C$_{14}$H$_{14}$N$_{4}$O$_{6}$ (P$\bar{1}$, #2) was studied in r2SCAN+D3(BJ), where its theoretical band gap equals 2.2 eV. In$_{2}$PSb (P$\bar{4}$m2, #115) (at a pressure of 1.5 GPa) was studied in HSE06, where its theoretical band gap equals 0.0 eV. TiZrTe$_{4}$ (P2/m, #10) ((100) in-plane biaxial strain of -2.4%) was studied in PBEsol+DMFT, where its theoretical band gap equals 0.0 eV. C6H12S2 (P-1) (at 1 GPa) was studied in HSE06+D3, where its theoretical band gap equals 3.3 eV. Within DD-PBE0, Al$_{4}$As$_{3}$Sb (P$\bar{4}$m2, #115) is found to have a theoretical band gap of 1.5 eV. Within HSE12s, Ge$_{2}$SnS$_{3}$Se$_{3}$ (P3m1, #156) is found to have a theoretical band gap of 0.5 eV. Within DD-PBE0, SNF$_{3}$ (Pnma, #62) is found to have a theoretical band gap of 9.6 eV. Within vdW-DF2, In8Pb2AsP3 (Pm) is found to have a theoretical band gap of 0.0 eV. RuCoLaBaO$_{6}$ (I$\bar{4}$, #82) was studied in r2SCAN, where its theoretical band gap equals 0.0 eV. HgPbSe$_{2}$ (Pmc2$_{1}$, #26) was studied in r2SCAN, where its theoretical band gap equals 1.0 eV. PbLiSeF (P4/nmm) was studied in DD-PBE0, where its theoretical band gap equals 2.2 eV. CaAg2Ge2 (I4/mmm) (+1.5% biaxial strain in the (001) plane) was studied in TM (remark: doubtful: the cell isn't fully relaxed), where its theoretical band gap equals 0.0 eV. Within PBEsol, Y3B (R-3m) (on the lattice of Y3C) is found to have a theoretical band gap of 0.0 eV. Within HSE12s, TiHfTe$_{4}$ (P2/c, #13) is found to have a theoretical band gap of 0.0 eV. Within SG4, In$_{8}$La$_{2}$SrBa$_{5}$ (I4/mmm, #139) is found to have a theoretical band gap of 0.0 eV. Ga$_{3}$Fe$_{4}$Ge (R3, #146) was studied in r2SCAN, where its theoretical band gap equals 0.0 eV. InCsTe$_{2}$ (Ama2, #40) was studied in HSE06, where its theoretical band gap equals 2.3 eV. As measured, InCsTe2 (I4/mcm) has a band gap of 2.16 eV. Within GW (G0W0 from r2SCAN), Se$_{2}$I (C2/m, #12) is found to have a theoretical band gap of 1.0 eV. Cu$_{4}$Y$_{3}$Ge$_{4}$ (Immm, #71) (+3% [001] uniaxial strain, lateral dimensions fixed) was studied in HSE06, where its theoretical band gap equals 0.0 eV. C$_{10}$H$_{10}$Br$_{4}$N$_{2}$Pt (C2/m, #12) was studied in r2SCAN-L, where its theoretical band gap equals 0.6 eV. Within LDA, Rh2CuNiAl2 (Cmcm) is found to have a theoretical band gap of 0.0 eV. Within HSE12s, Sn2GeSeTe2 (P3m1) (-3% biaxial strain in the (0001) plane) is found to have a theoretical band gap of 0.0 eV. FeP3O7 (C2221) was studied in LDA+U (remark: not the ground state; doubtful), where its theoretical band gap equals 0.0 eV. Within PBEsol, Si2CSn (Pmm2) is found to have a theoretical band gap of 0.0 eV.